Computed values

r2SCAN with spin-orbit coupling run on Bi2As2Se3 (R-3m) finished: signed inversion gap at the r2SCAN level (positive if normal, negative if inverted) = -1.20 eV
r2SCAN with spin-orbit coupling run on Ag2PbCdO4 (C2/m) finished: signed inversion gap at the r2SCAN level (positive if normal, negative if inverted) = 0.24 eV
r2SCAN with spin-orbit coupling run on Sr4Ca2PbSnO2 (Cmmm) finished: signed inversion gap at the r2SCAN level (positive if normal, negative if inverted) = -0.55 eV
r2SCAN with spin-orbit coupling run on Sn3Sb2Te6 (R-3m) finished: signed inversion gap at the r2SCAN level (positive if normal, negative if inverted) = -0.46 eV